Ti on La's site in hexagonal La2O3 (P-3m1) (charge 0, spin 1/2, about Cs symmetry, nucleus: O with 1 Ti at 2.03 Å and 3 La at 2.45 to 2.51 Å, 2.03 Å from the atom with the most spin) was studied in r2SCAN on HSE06 geometries, where its ¹⁷O C<sub>Q</sub> equals -0.89 MHz and its atomic spin population (Voronoi partitioning) equals 0.036 electrons.
A vanadium atom occupying a hafnium lattice site in zircon-type hafnium(IV) silicate (charge -2, spin 3/2, about C2v symmetry, nucleus: O with 1 Si at 1.60 Å, 1 Hf at 2.16 Å and 1 V at 2.22 Å, 2.22 Å from the atom with the most spin, mean of 2 alike) was studied in r2SCAN on HSE06 geometries, where its ¹⁷O C<sub>Q</sub> equals -2.62 MHz and its atomic spin population (Voronoi partitioning) equals 0.028 electrons.
Within r2SCAN on HSE06 geometries, N on O's site next to Sn on Hf's site in monoclinic HfO2 (P21/c) (charge +2, spin 1/2, on the O site with 3 Hf at a mean 2.08 Å, about C1 symmetry, nucleus: O with 3 Hf at 2.05 to 2.15 Å, 2.6 Å from the atom with the most spin) (remark: the sign means little, as η is near 1) is found to have a ¹⁷O C<sub>Q</sub> of 0.62 MHz.
A defect pair of a fluorine atom occupying an oxygen lattice site and a magnesium atom occupying a gallium lattice site in monoclinic gallia (charge +1, spin 1/2, on the O site with 3 Ga at a mean 1.91 Å and the Ga site with 6 O at a mean 2.00 Å, about C1 symmetry, nucleus: O with 2 Ga at 1.92 to 2.11 Å and 1 Mg at 2.13 Å, with the most spin) was studied in r2SCAN on HSE06 geometries, where its ¹⁷O C<sub>Q</sub> equals -11.0 MHz and its atomic spin population (Voronoi partitioning) equals 0.735 electrons.
F on O's site next to Ga on Zr's site in monoclinic ZrO2 (P21/c) (charge +1, spin 1/2, on the O site with 3 Zr at a mean 2.09 Å, about C1 symmetry, nucleus: O with 3 Zr at 2.03 to 2.18 Å, 2.91 Å from the atom with the most spin) was studied in r2SCAN on HSE06 geometries (remark: a lower, rearranged state exists), where its ¹⁷O C<sub>Q</sub> equals -1.09 MHz and its atomic spin population (Voronoi partitioning) equals 0.035 electrons.
Within r2SCAN on HSE06 geometries, a defect pair of a lithium atom occupying a magnesium lattice site and a nitrogen atom occupying an oxygen lattice site in magnesium monoxide (charge -1, spin 1/2, about C4v symmetry, nucleus: O with 6 Mg at 2.09 to 2.15 Å, 2.97 Å from the atom with the most spin, mean of 4 alike) is found to have a ¹⁷O C<sub>Q</sub> of -0.10 MHz and an atomic spin population (Voronoi partitioning) of 0.017 electrons.
Within HSE06 hybrid DFT, a defect pair of a fluorine atom occupying an oxygen lattice site and a germanium atom occupying an aluminum lattice site in corundum (aluminium oxide) (charge +1, spin 1/2, about C1 symmetry, nucleus: O with 1 Ge at 1.88 Å and 3 Al at 1.89 to 2.05 Å, 1.88 Å from the atom with the most spin) (remark: this charge is never the stable one; the sign means little, as η is near 1) is found to have a ¹⁷O C<sub>Q</sub> of 3.04 MHz and an asymmetry parameter of the electric-field-gradient (EFG) tensor of 0.92.
An oxygen divacancy in zirconium(IV) silicate (I4<sub>1</sub>/amd, no. 141) (charge -1, spin 1/2, about C2 symmetry, nucleus: O with 1 Si at 1.62 Å and 2 Zr at 2.12 to 2.32 Å, 2.32 Å from the atom with the most spin, mean of 2 alike) was studied in r2SCAN on HSE06 geometries (remark: this charge is never the stable one), where its ¹⁷O C<sub>Q</sub> equals -2.64 MHz and its atomic spin population (Voronoi partitioning) equals 0.016 electrons.